Simulation summary

MeSH adsorbed on TiN(111), with a full layer of O in the places of the next N, molecular adsorption, coverage 1.08 nm⁻²
functional: r²SCAN+rVV10
remark: an idealized termination
d_min(S_ads-Ti_surf): 2.68 Å
largest Δr(S–C) upon adsorption: -0.005 Å
largest Δr(S–H) upon adsorption: 0.004 Å
largest Δr(C–H) upon adsorption: -0.001 Å